{"formula": "cubic diamond (C)", "case": "point defect Be_C, charge +1, spin 3/2, about Td symmetry, nucleus: C with 4 C at 1.53 to 1.54 Å, 5.05 Å from the atom with the most spin, mean of 12 alike", "xc": "PBEsol on HSE06 geometries", "carbon-13 contact hyperfine coupling [MHz]": 0.39, "anisotropic ¹³C HFC A_aniso (A∥ = A_iso + 2A_aniso) [MHz]": 0.50, "local spin population from Voronoi analysis [electrons]": 0.011}